First-principles data

formula	symmetry	functional	remark	energy of mixing from In and Al in the I4/mmm structure [meV/atom]
AlIn₃	I4/mmm	GGA-PBEsol	doubtful: the cell and its end members may not have kept one structure	107.8